Fe5Co intermetallic [P2/m] by HSE12s (remark: doubtful: the cell isn't fully relaxed) → computed bandgap 0.00 eV
AuCu3-type PuAl3, neutral Al vacancy, 32-atom cell by PBEsol → mean outward relaxation of the nearest neighbours around the defect 0.001 angstrom, largest displacement of a host atom 0.051 angstrom
enargite-type copper(I) tetrathiophosphate, Cr incorporated on the Cu sublattice (site 1 of 2), 8.33% Cr by HSE06 → computed largest spacing between adjacent energy levels near the Fermi level 1.758 eV, computed E_LUMO − E_HOMO 1.758 eV, total spin moment m_s of the cell 5 μ_B, largest single-site spin moment (m_max) 3.995 μ_B
Ni3Cu [Pmm2], Pt substituting for Ni (site 1 of 3), 1 in 24 by r²SCAN → cell length a 2.479 angstrom, unit-cell parameter b 4.077 angstrom, lattice parameter c 4.324 angstrom, ⟨d⟩ from the doped site to its 12 NNs 2.541 angstrom, per-atom volume change ΔV/V_0 1.722 %
YScCu2O4 (yttrium scandium copper oxide) [P-3m1], (11-20) facet, 8.4 Å film by r²SCAN → ionization energy 3.97 eV
KSr2RuO5 (potassium strontium ruthenium oxide) [Immm] by MACE-MPA-0 (machine-learned potential) (remark: not the ground state) → modulus of rigidity (Hill average) 34.62 GPa, VRH Young's modulus 91.38 GPa, ν (Hill average) 0.320, isotropic aggregate V_P 5.294 km/s, polycrystalline shear wave velocity 2.724 km/s, Θ_D (elastic) 363.2 K
Ba8Ag2AsP [C2/m] by r²SCAN → volume 51.8 Å³/atom
Ga4AlPSb4 [R3m] by PET-OMAD-S (machine-learned potential) → elastic stiffness coefficient c44 24.22 GPa, ν (Hill average) 0.279, Vickers hardness H_V from an empirical formula 4.105 GPa, isotropic aggregate V_P 4.173 km/s, polycrystalline shear wave velocity 2.311 km/s, Θ_D (elastic) 255.9 K